Q: What does transition-state theory on optB88-vdW//r²SCAN+rVV10 give for SiH3(NSi2H6) adsorbed on a full inhibitor layer of butanethiol (bound by BuSH → C4H9S* + ½ H2; 6.1 per nm²), less one molecule per cell, on clean W(110) surface (1.48 nm² cell, gas at 10 Pa) (remark: not checked against measurements; the reference layer relaxed to a lower form; with estimated vibrations)?
A: The log10 of the equilibrium fractional coverage by the intact molecule, ignoring reactions (250 °C) is -7.2.